DFT results

| Crystal | Symmetry | Case | Theory | Mean electron effective mass [electron masses] |
|---|---|---|---|---|
| NiWO4 | P2/c | -1.5% biaxial strain in the (001) plane | PW91 | 0.86 |